Q: What does r2SCAN+D3(BJ) give for trigonal Sr₂SCl₂ in P3̄m1 (remark: without LO-TO splitting)?
A: The top optical phonon is 227 cm-1.

Task: estimate the MACE-MPA-0+D3(BJ) (machine-learned potential) result for trigonal HfPt₃S₈ in P3̄m1 (remark: without LO-TO splitting).
Answer: top optical phonon 334 cm-1

Q: What does DFT (PBEsol) give for tetragonal RbLiGa₂S₄ in I4̄ (biaxial ε∥ = +1%, (100) plane) (remark: without LO-TO splitting)?
A: The top optical phonon is 359 cm-1.

Q: What does PET-OMat-S (machine-learned potential) give for rhombohedral Al₄BAs₃Sb₂ in R3m (at a pressure of 0.5 GPa) (remark: without LO-TO splitting)?
A: The top optical phonon is 597 cm-1.

Task: estimate the DFT (PBEsol) result for hexagonal Ta₂NbN₃ in P6̄2c (remark: without LO-TO splitting).
Answer: top optical phonon 687 cm-1

Q: What does DFT (PBEsol) give for KNa2Au3SbP in R3m (+1.6% biaxial strain in the (0001) plane) (remark: without LO-TO splitting)?
A: The top optical phonon is 331 cm-1.

Q: What does DFT (PBEsol) give for trigonal ZrGe₂O₆ in P3̄1m (remark: without LO-TO splitting)?
A: The top optical phonon is 744 cm-1.

Q: What does PET-OMat-S (machine-learned potential) give for orthorhombic Nb₅Ir in Cmmm (remark: without LO-TO splitting)?
A: The top optical phonon is 240 cm-1.

Q: What does DFT (PBEsol) give for Cd3PBrI2 in Pm (remark: without LO-TO splitting)?
A: The top optical phonon is 347 cm-1.

Q: What does r2SCAN+D3(BJ) give for monoclinic In₂Br₄ICl in Cm (remark: without LO-TO splitting)?
A: The top optical phonon is 238 cm-1.

Q: What does hybrid DFT (HSE06) give for tetragonal ZrAgGa₂ in P4/mmm (at a pressure of 3 GPa) (remark: without LO-TO splitting)?
A: The top optical phonon is 231 cm-1.

Q: What does DFT (r2SCAN) give for Ca2LaNbO6 in R3 (+2% biaxial strain in the (0001) plane, other dimensions held) (remark: without LO-TO splitting)?
A: The top optical phonon is 701 cm-1.

Task: estimate the DFT (PBEsol) result for tetragonal Mg₂HfZr₇Zn₂ in I4mm (+1% axial strain in the [001] direction) (remark: without LO-TO splitting).
Answer: top optical phonon 231 cm-1

Task: estimate the DFT (LDA) result for tetragonal Cs₂K₂Mg₄SbP₃ in I4mm (remark: without LO-TO splitting).
Answer: top optical phonon 338 cm-1

Task: estimate the rigid-ion Morse (force field) result for orthorhombic strontium metasilicate in P2₁2₁2₁ (remark: without LO-TO splitting).
Answer: top optical phonon 973 cm-1

Q: What does DFT (PBEsol) give for stannite-type Cu₂HgSnS₄ (-2.4% uniaxial deformation along [100], cell otherwise fixed) (remark: without LO-TO splitting)?
A: The top optical phonon is 349 cm-1.

Q: What does hybrid DFT (HSE06) give for Li2AlCoO4 in P2/m (remark: without LO-TO splitting)?
A: The top optical phonon is 684 cm-1.

Task: estimate the N12 result for RbK2LaBr6 in R3 (remark: without LO-TO splitting).
Answer: top optical phonon 156 cm-1

Task: estimate the PET-OMAD-S (machine-learned potential) result for trigonal YSc₄InN₆ in P3̄m1 (remark: without LO-TO splitting).
Answer: top optical phonon 635 cm-1

Q: What does DFT (r2SCAN) give for GaB2N2P in I-4m2 (at 6 GPa) (remark: without LO-TO splitting)?
A: The top optical phonon is 965 cm-1.

Task: estimate the DFT (PBEsol) result for tetragonal CaHfN₂ in I4₁/amd (remark: without LO-TO splitting).
Answer: top optical phonon 558 cm-1

Task: estimate the MACE-MPA-0 (machine-learned potential) result for rhombohedral Hf₂Nb₅ in R3̄m (remark: without LO-TO splitting).
Answer: top optical phonon 171 cm-1

Task: estimate the PET-MAD-S 1.6 (machine-learned potential) result for HfSi2C3 in Pmm2 (remark: without LO-TO splitting).
Answer: top optical phonon 853 cm-1

Task: estimate the DFT (PBEsol) result for SiGe3 in Cmcm (remark: without LO-TO splitting).
Answer: top optical phonon 390 cm-1

Task: estimate the SevenNet-0 (machine-learned potential) result for VN in P-62m (remark: without LO-TO splitting).
Answer: top optical phonon 570 cm-1

Task: estimate the r2SCAN+D3(BJ) result for monoclinic AsS₂ in C2/m (remark: without LO-TO splitting).
Answer: top optical phonon 489 cm-1

Q: What does DFT (PBEsol) give for orthorhombic FeMn₃B₂ in Fmm2 (biaxially strained by +2% in the (001) plane, cell otherwise fixed) (remark: without LO-TO splitting)?
A: The top optical phonon is 592 cm-1.

Task: estimate the MACE-MPA-0 (machine-learned potential) result for rhombohedral Si₅GeSn₄ in R3m (remark: without LO-TO splitting).
Answer: top optical phonon 395 cm-1

Task: estimate the optB88-vdW result for cubic perovskite CaSnO3 in Pm-3m (remark: doubtful: the result may have an error that comes from the set-up or the analysis; without LO-TO splitting).
Answer: top optical phonon 698 cm-1

Q: What does MACE-MPA-0 (machine-learned potential) give for orthorhombic La₂Zn₃InAl₄ in Amm2 (remark: without LO-TO splitting)?
A: The top optical phonon is 272 cm-1.

Task: estimate the vdW-DF3-opt1 result for hcp Al in P63/mmc (+1.6% uniaxial strain along [0001], other dimensions held) (remark: without LO-TO splitting).
Answer: top optical phonon 286 cm-1

Task: estimate the DFT (r2SCAN) result for tetragonal InGeGaTe₃ in I4mm (biaxial ε∥ = +1%, (100) plane) (remark: without LO-TO splitting).
Answer: top optical phonon 158 cm-1